When the (110) surface of TiHg [P4/mmm] (12.7 Å film) is calculated with HISS, the density of states N(E) averaged over approximately EF ± 0.2 eV is 0.450 states/eV per atom, the near-EF spin polarization is 9.48 % and the largest local spin magnetic moment μ_spin is 1.708 Bohr magnetons.
When a (11-20) film of YbHg2 (about 10 Å thick) is calculated with r²SCAN (remark: doubtful), the density of states N(E) averaged over approximately EF ± 0.2 eV is 0.710 states/eV per atom.
When the (10-10) surface of Ca3Mg3In2 [P-62m] (6.9 Å film) is calculated with r²SCAN (remark: doubtful), the density of states N(E) averaged over approximately EF ± 0.2 eV is 0.729 states/eV per atom.
When a (110) film of Pd2AuZn (about 9 Å thick, with Cu for the outermost Au) is calculated with PBEsol, the density of states N(E) averaged over approximately EF ± 0.2 eV is 0.270 states/eV per atom.